SevenNet-0 (machine-learned potential) predicts that monoclinic BaSrSn4 [#10] has a K0 of 27 GPa.
GGA-PBEsol gives orthorhombic ZrCoNi [#63] a K0 of 187 GPa.
HSE gives monoclinic Cr2TaHfC4 [#10] (remark: not the ground state) a K0 of 250 GPa.
GGA-PBEsol predicts that rhombohedral LiLuTe2 [#166] has a K0 of 37 GPa.
PET-OMat-S (machine-learned potential) gives monoclinic Zr6Al2PN [#12] a K0 of 113 GPa.
SevenNet-0 (machine-learned potential) predicts that monoclinic Sc4P2Se3 [#12] has a K0 of 45 GPa.
r²SCAN gives monoclinic ScW5 [#12] a K0 of 239 GPa.
PET-MAD-S 1.6 (machine-learned potential) gives SrMgPd2Hg [I-4m2] a K0 of 68 GPa.
rVV10 predicts that Y2OS2 [P4/nmm] has a K0 of 78 GPa.
GGA-PBEsol gives tetragonal copper selenophosphate [#121] a K0 of 76 GPa.
SevenNet-0 (machine-learned potential) gives cubic NbFe2Si [#225] a K0 of 272 GPa.
r²SCAN predicts that cubic LiTaRhTl [#216] has a K0 of 155 GPa.
SevenNet-0 (machine-learned potential) gives BaSrScTiO6 [F-43m] a K0 of 146 GPa.
GGA-PBEsol predicts that tetragonal Sc3Co2Zn [#123] has a K0 of 105 GPa.
SevenNet-l3i5 (machine-learned potential) gives tetragonal Ru3CoPtNi [#99] a K0 of 233 GPa.
HSE gives tetragonal Ti4TaC5 [#87] a K0 of 293 GPa.
LDA gives O1-NiO2 [P-3m1] a K0 of 103 GPa.
MACE-MPA-0 (machine-learned potential) gives rhombohedral Li5Ge [#155] (remark: doubtful: the cell is unstable against strain in DFT) a K0 of 25 GPa.
SG4 gives monoclinic Hg2Tl4SeS [#10] a K0 of 20 GPa.
PET-MAD-S 1.6 (machine-learned potential) predicts that tetragonal Hf4MoN4 [#87] (on the lattice of Hf4ZrN4) has a K0 of 187 GPa.
PET-OMat-S (machine-learned potential) predicts that MgTiZn [P4/nmm] has a K0 of 63 GPa.
HSE gives trigonal Mg2Hg2SSe3 [#156] (on the lattice of Mg2Cd2SSe3) a K0 of 54 GPa.
r²SCAN predicts that MoReIrGe [F-43m] (on the lattice of MoMnIrGe) has a K0 of 341 GPa.
MACE-MPA-0 (machine-learned potential) gives orthorhombic AgAu2AsS4 [#31] a K0 of 17 GPa.
MACE-MPA-0 (machine-learned potential) gives trigonal Fe3Co3Pt4 [#156] a K0 of 200 GPa.
PET-MAD-S 1.6 (machine-learned potential) predicts that hexagonal Ti2Se [#194] has a K0 of 114 GPa.
GGA-PBEsol gives trigonal RbAlBiH [#156] a K0 of 24 GPa.
PET-MAD-S 1.6 (machine-learned potential) gives orthorhombic Hf2VC2N [#44] a K0 of 246 GPa.
PET-OMat-S (machine-learned potential) gives Zr2Ti2Ru3N7 [R3m] a K0 of 263 GPa.
GGA-PBEsol predicts that orthorhombic Lu3NbO7 [#63] has a K0 of 157 GPa.
SevenNet-0 (machine-learned potential) gives orthorhombic Ti3Ir [#71] a K0 of 171 GPa.
PET-OMat-S (machine-learned potential) gives orthorhombic Na2PbI4 [#74] (Imma order with 62% unlike pairs) a K0 of 14 GPa.